Simulation summary

Compound	Space group	System	Method	Remark	Result
hydroxylated α-Al2O3(1-102), with 4.1 terminal OH and 4.1 bridging OH per nm²	-	Cl atom (in ClH2Si; bonded to Si) of reacted SiH2Cl2 (split into ClH2Si (on O) and Cl (on Al)), coverage 0.82 per nm²	r²SCAN+rVV10	other products may be lower	length of the Cl–Si bond 2.07 angstrom; height h above the top non-H atom of the adsorbate-free slab 1.0 angstrom
uncovered (110) surface of SnO₂ in the rutile structure	-	reaction Sn* + Hdmae(g) → Sn(dmae)* + H* (on O) (dmae = 2-dimethylaminoethoxide) at a top Sn atom (originally bonded to 5 O), 1.29 nm² cell	rev-vdW-DF2//r²SCAN+rVV10	not checked against measurements; a state may be metastable; sensitive to the slab's thickness	energy change on ligand uptake -2.84 eV
In₂O₃(111) (bixbyite, hydroxylated, bridging OH: 3.4 nm⁻²)	-	C atom (in C2H6InO; bonded to 3 H and In) of the adsorbed product of the step O-InMe2* + H2O2 → O-InMe(OMe)* + H2O (earlier: InMe3 binds at O-H and loses Me as CH4), coverage 0.56 per nm²	r²SCAN ΔSCF on r²SCAN+rVV10 geometries	its lab check passed, but had no case like this; the product may have lower forms	C 1s binding energy (referenced to the vacuum level of the adsorbate-free surface, calibrated to one measured line) 288.73 eV
acetic acid adsorbed on α-cristobalite SiO2(101) with 4.9 NH2 per nm²	-	coverage 0.61 per nm², intact	r²SCAN+rVV10	the surface is metastable, as it has a lower form	shortest hydrogen bond donated by the adsorbate's O-H group, H···N distance 1.77 angstrom; largest adsorption-induced change in O-H bond length 0.041 angstrom; largest adsorption-induced change in C-O bond length -0.021 angstrom; largest adsorption-induced change in C-H bond length 0.005 angstrom
c-boron nitride	-	Mg_B-C_N associate, charge +1, spin 1/2, about C1 symmetry, nucleus: N with 3 B at 1.50 to 1.52 Å and 1 Mg at 1.86 Å, 2.91 Å from the atom with the most spin	DFT-HSE06	probably depends on the cell's size	principal component of A(¹⁴N) with the smallest absolute value -1.31 MHz; nitrogen-14 hyperfine interaction tensor eigenvalue with the middle absolute value -1.33 MHz; largest-magnitude principal value of the ¹⁴N hyperfine tensor 10.2 MHz; core-polarization correction to the ¹⁴N Fermi-contact hyperfine coupling -3.71 MHz
niobium diboride	P6/mmm	Znᵢ defect	RPBE on r²SCAN geometries	not checked against measurements; it pushes an atom of B off its site	E_sol(Zn) vs. bulk Zn 7.39 eV
the gas-phase protolysis SiH2ClOH + H2O → SiH2(OH)2 + HCl	-	-	PW6B95-D3(BJ)//ωB97X-D3(BJ)	the same calculation in ωB97M-V missed its lab check on activation energies	enthalpy of activation at 298 K (singlet pathway, from separated reactants) 62.7 kJ mol⁻¹
antipolar orthorhombic (Pbca) Hf0.5Zr0.5O2 with Lu on 6.25% of the cation sites and compensating vacancies on 1.56% of the O sites	-	clamped to the polar phase's (111) plane at +2% biaxial strain, in its own lowest orientation, one quasi-random Hf15Zr15Lu2O63 cell	r²SCAN+rVV10	-	mean atomic charge of Lu from Bader analysis 2.21 e; mean atomic charge of Hf from Bader analysis 2.73 e; mean atomic charge of Zr from Bader analysis 2.69 e; mean atomic charge of O from Bader analysis -1.36 e
amorphous SiBCN with 8% H (modelled as Si28B24N54C8H10)	-	one Xe atom, at one cell's bottleneck, in a ring of 5 Si, 2 B, 2 C and 5 N atoms, centred 1.78 Å from the nearest atom of the undisturbed glass, closest contact Xe to B 2.46 Å	r²SCAN on r²SCAN+rVV10 geometries	not checked against measurements; the glass is a bond-switching model	overall permeation barrier along the optimal minimum-energy path (MEP) through the glass, referenced to the isolated gas species 3.52 eV; overall diffusion barrier along the optimal minimum-energy path (MEP) through the glass, referenced to the lowest-energy site 3.70 eV
amorphous InGaZnO_x (In/Ga/Zn molar ratio 2/1/1)	-	O atom (bonded to 1 In, 1 Ga and 1 Zn; to 2 In, 1 Ga and 1 Zn without the defect; 2.62 Å from the defect) at an O vacancy with one H 3.7 Å away (charge -1; as H on metal; the missing O was bonded to 1 In, 1 Ga and 1 Zn; the metals nearest to the vacant site are In at 2.2 Å, In at 2.6 Å, Ga at 3.3 Å, Zn at 3.6 Å and Ga at 3.8 Å)	HSE06 on r²SCAN geometries	such values missed their lab check; a learned potential made the glass; it may ionize in a larger cell; metals trap two of the electrons, and in HSE06 such forms are almost never as stable as charge +1; includes a lasting rearrangement of the glass	C_Q(¹⁷O) 6.41 MHz
amorphous Ga-Zn-O with Ga:Zn = 2:1	-	Zn atom (bonded to 4 O; to 3 O without the defect; 2.91 Å from the defect) at an O vacancy holding two H (charge 0; as two H on metals; the missing O was bonded to 2 Ga and 1 Zn; nearest metals Ga at 2.0 Å, Zn at 2.0 Å, Ga at 2.3 Å, Ga at 3.2 Å and Ga at 3.2 Å)	LAK on r²SCAN geometries	such values missed their lab check; a learned potential made the glass	⁶⁷Zn quadrupolar coupling constant C_Q -9.1 MHz
rutile titania	P4₂/mnm	Y_Ti defect, charge 0, spin 1/2, about C1 symmetry, nucleus: Y with 6 O at 2.15 to 2.20 Å, part of the defect, 3.52 Å from the atom with the most spin	DFT-HSE06	the isotropic part lacks core polarization	⁸⁹Y isotropic hyperfine coupling constant 0.27 MHz; A_dip(⁸⁹Y) (A∥ = A_iso + 2A_dip) -0.06 MHz
SiH₂I₂* dissociation to SiH₂I* + I* on the Si-terminated (011) surface of MnP-type RhSi, axes ordered b < a < c, with a precoverage of 12.6 Si per nm²	-	1.58 nm² cell	RPBE//rev-vdW-DF2	the search may have missed a lower arrangement of the layer	ETS − E(separately adsorbed products) 1.28 eV; ETS relative to the gas-phase reactant 0.56 eV
gaseous TeCl(NHtBu)	-	name: (tert-butylamido)chlorotellurium	ωB97M-V without VV10//ωB97X-D3(BJ)	not checked against measurements	mean static electronic polarizability ⟨α⟩ 16.9 Å3
gallium(III) nitride	-	Va_N-Sc_Ga associate, charge +2, spin 1/2, about Cs symmetry, nucleus: Ga with 3 N at 1.88 to 1.89 Å, 3.35 Å from the atom with the most spin	DD-PBE0 on HSE06 geometries	the isotropic part lacks core polarization	⁶⁹Ga isotropic hyperfine coupling -37.1 MHz; axial hyperfine coupling constant b of ⁶⁹Ga (with A∥ = a + 2b) 18.8 MHz
amorphous InGaZnO4 (cooled at 3 K/ps)	-	metal atom (of those within 4 Å) whose 1s level changes most at an O vacancy (charge +2)	HSE06 ΔSCF on r²SCAN geometries	not checked against measurements; a learned potential made the glass; without the cell's charged background, about 0.2 eV higher per unit of positive charge; some sites aren't minima in HSE06; most sites include a lasting rearrangement of the glass	mean shift in Ga 2p core-electron binding energy (ΔCEBE) across 11 sites where the atom is gallium, measured from that element's average in the defect-free film 0.60 eV; min. ΔBE(Ga 2p) (11 Ga sites, vs. mean Ga BE of the defect-free film) -0.46 eV; maximum ΔEB(Ga 2p) over 11 Ga-occupied sites, referenced to the mean for Ga in the defect-free film 1.76 eV; mean Ga 2p binding energy of the 4 sites bound to 3 O minus that of all Ga atoms in the defect-free film 1.23 eV; mean Ga 2p binding energy of the 5 sites bound to 4 O minus that of all Ga atoms in the defect-free film 0.12 eV
nickel disilicide	Fm3̄m	Re_Ni defect, rich limits set by the pure elements or spontaneous vacancies, ignoring other compounds	optB86b-vdW on r²SCAN geometries	not checked against measurements	dissolution energy of Re from bulk Re (Ni-rich) 0.74 eV; dissolution energy of Re from bulk Re (Si-rich) -0.24 eV
monoclinic hafnium dioxide	P2₁/c	Y_Hf-Ta_Hf associate, charge +1, spin 1/2, about C1 symmetry, nucleus: O with 3 Hf at 2.03 to 2.15 Å, 2.76 Å from the atom with the most spin	DFT-HSE06	-	¹⁷O principal hyperfine coupling constant (smallest in magnitude) 0.06 MHz; oxygen-17 hyperfine interaction tensor eigenvalue with the middle absolute value 0.41 MHz; ¹⁷O A-tensor eigenvalue of largest magnitude -28.8 MHz; core contribution to the ¹⁷O Fermi contact term 8.13 MHz
fcc Cu Σ5(210)[001] symmetric tilt grain boundary with substitutional Sc	-	one Sc atom per 0.14 nm² of boundary, pulled along its normal at 0 K with the lateral lattice held, 30-site bicrystal 3.6 Å across at its narrowest with boundaries 12 Å apart, strain counted from the clean bicrystal's length	DFT-r2SCAN	-	most-elongated Cu-Cu bond distance at a strain of 0% 2.41 angstrom; distance from the center of the largest void to the nearest nucleus at 0% strain 1.8 angstrom
ZnF₂ (110) surface	-	ligand transfer F* + Hacac → acac* + HF, which hands acac to a top Zn atom (originally bonded to 5 F), 1.65 nm² cell	ωB97M-V//r²SCAN+rVV10	not checked against measurements; the product has a lower form	net reaction energy including product desorption, relative to the separated reactants 0.00 eV; E_des of the gaseous product 0.82 eV
gaseous GaH3(py)	-	name: trihydrido(pyridine)gallium	binary-encounter-Bethe (BEB) theory on G0W0 levels//ωB97X-D3(BJ)	not checked against measurements	electron-impact TICS at 70 eV 17.3 Å²; electron-impact TICS at 100 eV 16.8 Å²; electron-impact TICS at 200 eV 13.6 Å²; electron-impact TICS at 500 eV 8.20 Å²; electron-impact TICS at 1000 eV 5.08 Å²
CH₃CH(CH)O* → CH₃CHCH* + O* on the Si/Ti-terminated C54-TiSi₂(131) surface (lattice parameters a < b < c)	-	-	RPBE//rev-vdW-DF2	-	forward activation barrier from the adsorbed reactant 0.69 eV
reconstructed, unterminated β-Si₃N₄(0001) slab	-	one impact of a neutral 25 eV Ne atom, incident along the normal, on a line that passes 1.78 Å from N 0.8 Å below the top and 0.46 Å from Si 1.9 Å below the top, slab at 0 K	r²SCAN molecular dynamics	not checked against measurements; one trajectory, not a mean	kinetic energy of the reflected neon atom 5.62 eV; final-to-initial energy ratio of scattered Ne 22.5 %; θ_out of reflected Ne w.r.t. the surface normal 26 °; total scattering angle of reflected Ne with respect to the incident beam direction 154 °
ordered Hf₀.₅Zr₀.₅O₂	Pc	W_Hf-La_Hf associate, polar orthorhombic phase, Hf and Zr in alternate (001) planes, charge -1, spin 1, about C1 symmetry, nucleus: O with 1 W at 2.07 Å, 1 Hf at 2.14 Å and 1 Zr at 2.15 Å, 2.07 Å from the atom with the most spin	DD-PBE0 on HSE06 geometries	-	isotropic hyperfine interaction with the oxygen-17 nucleus 1.74 MHz; electron–nuclear dipolar coupling constant T for ¹⁷O (A∥ = A_iso + 2T) 2.00 MHz; spin density integrated over the atom's Voronoi cell 0.065 electrons